Computed values

## GaAlPAs (space group Pmm2), +2.25% biaxial strain parallel to (100)
DFT (PBEsol) results
energy relative to the unstrained cell: 10.51 meV/atom
mean in-plane stress, positive in tension: 3.568 GPa